| Crystal | Symmetry | System | Theory | Remark | Result |
|---|---|---|---|---|---|
| chromium aluminum fluoride (CrAlF$_6$) | R$\bar{3}$, no. 148 | neutral Cu interstitial (Cu$_{i}$), supercell of 32 atoms | optB88-vdW | - | net spin moment of the cell 13 μB; largest spin moment on one atom 2.985 μB |
| Ni2FeTaO6 | R3 | N substituting for O (site 1 of 2), 1 in 24 | DFT-PBEsol | - | net spin moment of the cell 19 μB; largest spin moment on one atom 3.690 μB |
| CdI2-type SiS2 | P-3m1 | Mo substituting for Si, 1 in 9 | DFT (LDA) | doubtful | net spin moment of the cell 0.236 μB; largest spin moment on one atom 0.227 μB |
| SnGe$_2$SiO$_8$ | P2/m, no. 10 | neutral Ge vacancy (VGe), supercell of 48 atoms | DFT-PBEsol | doubtful: the moment doesn't fit the electron count, so bands are partly filled on this k-mesh | net spin moment of the cell 3.782 μB; largest spin moment on one atom 0.448 μB |
| tantalum oxide (Ta$_2$O$_5$) | Cmmm, no. 65 | substitutional Pd on the Ta site (PdTa), Pd doping level: 8.33% | PBEsol+SOC | - | net spin moment of the cell 0.992 μB; largest spin moment on one atom 0.249 μB; largest orbital moment on one atom, in size 0.009 μB |
| double perovskite Sr$_2$CoTeO$_6$ | - | substitutional Fe on the Co site (FeCo), 1 of 4 replaced | r2SCAN+rVV10 | - | net spin moment of the cell 13 μB; largest spin moment on one atom 3.566 μB |
| monoclinic In$_2$Ge$_2$O$_7$ | - | substitutional Rh on the Ge site (RhGe), 1 of 8 replaced | DFT (LDA) | - | net spin moment of the cell 1 μB; largest spin moment on one atom 0.552 μB |
| Cs2SnCl4Br2 | I4/mmm | O substituting for Cl, 1 in 16 | DFT-PBEsol | - | net spin moment of the cell 1 μB; largest spin moment on one atom 0.582 μB |